First-principles data

With r2SCAN meta-GGA, we obtain for the Hf2TiN (001) surface (No. 71) a vacuum work function of 3.4 eV.

Calculations on the FeCo (110) surface (No. 227) with r2SCAN meta-GGA yield a vacuum work function of 4.8 eV.